Computed values

| Crystal | Space group | Case | Method | Remark | Result | experimental value |
|---|---|---|---|---|---|---|
| In4Ga3N6Sb | #160 | - | SOGGA11 | - | average DOS within approximately ±0.4 eV of the Fermi level 0.102 states/eV per atom | - |
| B2NAs | #8 | - | HLE17 | - | average DOS within approximately ±0.4 eV of the Fermi level 0.150 states/eV per atom | - |
| Rb2Sb2SSe3 | #1 | - | PBEsol | - | lowest optical phonon frequency at Γ (imaginary shown as negative) 30.69 cm^-1; orientationally averaged electronic relative permittivity ε_r,∞ 5.977; n_∞ (orientational average) 2.445 | - |
| Ir2Ni4In2C | #123 | - | LDA | - | volume per atom 12 Å³ per atom | - |
| Sr2AsBr | #166 | - | SevenNet-l3i5 (machine-learned potential) | - | lowest optical phonon frequency at Γ (imaginary shown as negative) 59.35 cm^-1 | - |
| K2Li2HfS4 | #12 | - | HSE06 | - | formation enthalpy -1.6 eV per atom | - |
| Zr4MnPdP2 | #6 | - | r2SCAN | - | volume per atom 18 Å³ per atom | - |
| TiNbGe2Si2 | #5 | -2.4% [010] uniaxial strain | r2SCAN | - | theoretical band gap 0.0 eV | - |
| HfSSe | P63mc | +1.5% uniaxial strain along [1-100] | rev-vdW-DF2 | - | theoretical minimum direct energy gap 1.400 eV | - |
| C14H24Pb2 | #12 | - | r2SCAN+D3(BJ) | - | volume per atom 11 Å³ per atom | - |
| Sb2Ir2O7 | #227 | - | PBEsol | - | theoretical band gap 0.0 eV | - |
| Sr4SbPBr2 | P21/m | - | r2SCAN | - | volume per atom 35 Å³ per atom | - |
| RuAl3 | #194 | - | r2SCAN | - | length of lattice vector a 4.206 angstrom; unit-cell edge length c 7.945 angstrom; D_calc 4.966 g/cc; average nearest-neighbor distance ⟨d_NN⟩ 2.520 angstrom | - |
| MgPb3S4 | #12 | (001) in-plane biaxial strain of -1% | AK13 | - | theoretical minimum direct energy gap 2.431 eV | - |
| ZrSc2Pt3Hg3 | Amm2 | - | PBEsol | - | volume per atom 19 Å³ per atom | - |
| Ta8Co | #139 | (001) in-plane biaxial strain of -1% | r2SCAN | - | volume per atom 17 Å³ per atom | - |
| HoCo3B2 | #191 | - | r2SCAN | - | largest local magnetic moment (spin contribution) 3.666 Bohr magnetons | HoCo3B2 (phase not stated): ordered moment 5.08 μB (for Ho, 4.5 K, neutron diffraction) |
| FeNi2Ga | P4/mmm | - | r2SCAN | - | net magnetization 1.0 μB/atom | FeNi2Ga (orthorhombic martensite): saturation moment per atom 0.792 μB (5 K) |
| W2RuCu | P4/mmm | - | r2SCAN | - | theoretical band gap 0.0 eV | - |
| AgAlIBr3 | #1 | - | MS2 | - | theoretical minimum direct energy gap 3.687 eV | - |
| W2NbS2Se2Te2 | #156 | - | rev-vdW-DF2 | - | volume per atom 22 Å³ per atom | - |
| MgHgCd2Te4 | #160 | - | MACE-MPA-0+D3(BJ) (machine-learned potential) | without LO-TO splitting | highest phonon wavenumber at q = 0 (without LO–TO splitting) 251 cm^-1 | - |
| C6H15N3O7 | #4 | - | optB86b-vdW | - | theoretical band gap 3.6 eV | - |
| rhombohedral perovskite KNbO3 | - | -4.5% (11-20) biaxial strain, out-of-plane dimension fixed | PET-OMAD-S (machine-learned potential) | - | E(ε) − E(0) 62.19 meV/atom; average of the two in-plane principal stresses (tension taken as positive) -20.33 GPa | - |